Simulation summary

Interstitial H in AgBi3O2(PO4)2 (space group P1) was studied in DD-RSH-CAM, where its transition level above valence band (+1/-1) equals 3.95 eV and its transition level below conduction band (+1/-1) equals 1.12 eV.

Within r²SCAN, the (010) surface of Ti3NiIr2GaAl2 (space group Amm2) (ending in TiNiGa over Al) is found to have a work function of 4.4 eV.

The Cl-N pair (Cl_O–N_O) in monoclinic gallia was studied in HSE06 (remark: Cl_O–N_O(+4) may not be converged), where its metastable transition level above valence band (+4/+3) equals 1.09 eV and its metastable transition level below conduction band (+4/+3) equals 3.10 eV.

the (0 0 1) tetragonal beryllium diphosphide surface (space group P4₁2₁2) (outermost layer BeP, subsurface 2 P) was studied in r²SCAN, where its surface energy equals 0.8 J/m².